{"formula": "Mn2Fe3Co2", "sg": "C2/m", "case": "(110)-oriented surface, film thickness 3.8 Å", "xc": "r²SCAN", "surface energy per unit area [J/m²]": 2.35}